Crystal, System, Method, Remark, Result
clean RuAl(110), "Al atom (bonded to 2 C and Cl, and to 2 Ru and Al of the surface) of intact adsorbed AlMe2Cl, θ = 1.00 nm⁻²", PBEsol ΔSCF on r2SCAN+rVV10 geometries, "its lab check passed, but had no case like this; at best metastable, as a reacted form is lower", core-level Al 2p3/2 binding-energy shift (relative to the substrate's own line) 1.22 eV
bare α-Al2O3 (0001) substrate, "surface Al atom (bonded to 3 O, and to O of the adsorbate; 0.2 Å above the adsorbate-free surface's top heavy atom) beside reacted SiMe3(OMe) (split into C3H9OSi (on Al and O) and CH3 (on Al)), θ = 0.73 nm⁻²", r2SCAN ΔSCF on r2SCAN+rVV10 geometries, "its lab check passed, but had no case like this; other products may be lower", core-level Al 2p3/2 binding-energy shift (relative to the substrate's own line) -0.17 eV; initial-state part of the Al 2p3/2 shift (relative to the substrate's own line) -0.53 eV; final-state (screening) part of the Al 2p3/2 shift (relative to the substrate's own line) 0.36 eV
clean AlN(10-10), "Al atom (in AlCl2; bonded to 2 Cl, and to 2 N and Al of the surface) of reacted AlCl3 (split into AlCl2 (on Al and N) and Cl (on Al)), θ = 1.08 nm⁻²", PBEsol ΔSCF on r2SCAN+rVV10 geometries, "its lab check passed, but had no case like this; other products may be lower", core-level Al 2p3/2 binding-energy shift (relative to the substrate's own line) 2.20 eV
clean NiAl(110), "surface Al atom (bonded to 6 Ni and 3 Al, and to O of the adsorbate; 0.2 Å above the adsorbate-free surface's top heavy atom; one of 2 alike) beside intact adsorbed CO2, θ = 1.08 nm⁻²", RPBE ΔSCF on r2SCAN+rVV10 geometries, "its lab check passed, but had no case like this; at best metastable, as a reacted form is lower", core-level Al 2p3/2 binding-energy shift (relative to the substrate's own line) 0.56 eV
α-cristobalite SiO2(101) with 4.9 single silanols per nm², "Al atom (in AlClHO; bonded to O and Cl, and to 2 O of the surface) of the adsorbed product of the step O-AlCl2* + H2O → O-AlCl(OH)* + HCl (earlier: AlCl3 monomer binds at O-H and loses Cl as HCl), coverage 0.61 per nm²", r2SCAN ΔSCF on r2SCAN+rVV10 geometries, not checked against measurements; the product may have lower forms, core-level Al 2p3/2 binding-energy shift (relative to Al bonded to 3 Cl in gaseous AlCl3) -1.91 eV; initial-state part of the Al 2p3/2 shift (relative to Al bonded to 3 Cl in gaseous AlCl3) -1.54 eV; final-state (screening) part of the Al 2p3/2 shift (relative to Al bonded to 3 Cl in gaseous AlCl3) -0.37 eV